Calculated properties

When C on Al's site next to C on O's site in α-Al2O3 (R-3c) (charge -1, C1 symmetry) is calculated with PBEsol at r²SCAN's lattice, the d(C–C) at the defect is 1.326 Å.

We ran DFT-r2SCAN on a Cᵢ center in 4H-SiC (4H host, defect with charge 0 and Cs point-group symmetry) (remark: the ground state's spin is unsure) and found that its d(C–C) at the defect is 1.361 Å and its total magnetic moment (spin contribution) is 2 Bohr magnetons.